Computed values

At the PBEsol level, rhombohedral Ti3TaC2 (#166) shows a density of states within about 0.4 eV of the Fermi level of 0.660 states/eV per atom. At the optB88-vdW level, the (100) face of orthorhombic TiCo (#62) (10.4 Å slab) (remark: doubtful: it includes the strain energy of another functional's geometry) shows a surface energy of 2.53 J/m2. According to r2SCAN, the (110) surface of Ca5PdAg4 (P4/mmm) (10.2 Å film) has a surface energy of 0.65 J/m2. At the PBEsol level, the (001) face of pyrite-type FeTe2 (15.4 Å slab) shows an ionization energy of 4.65 eV. According to HSE06, the (100) face of tetragonal Zr2PtGa2 (#127) (6.5 Å slab) (remark: doubtful: it includes the strain energy of another functional's geometry) has a surface energy of 2.07 J/m2. According to PBEsol, orthorhombic Sr2PdAuZn2 (#26) has an energy of formation of -0.54 eV/atom. At the r2SCAN level, cubic ordered BaMg0.75Cd0.25 (#229) shows a bulk modulus of 18 GPa. At the HSE06 level, rhombohedral MnIn2GeO6 (#146) shows a calculated gap between filled and empty levels of 1.802 eV and a largest spin moment on one atom of 4.341 μB. According to r2SCAN, the (10-10) face of hexagonal Mg3Y3PtPd2 (#189) (6.3 Å slab) has a density of states within about 0.2 eV of the Fermi level of 0.748 states/eV per atom. At the HLE17 level, a two-dimensional crystal of triclinic SiAsS (#2) (4 layers thick) (remark: doubtful: the cell may not be fully relaxed) shows an ionization energy of 6.66 eV. According to PBEsol, the (110) face of cubic MgLa2Al (#225) (8.1 Å slab) has a surface energy of 0.94 J/m2. At the HSE06 level, Mn substituting for Cd (site 3 of 4) in Cd4Hg3Te7 (R3m) (1 in 12) shows a substitution energy of -0.25 eV.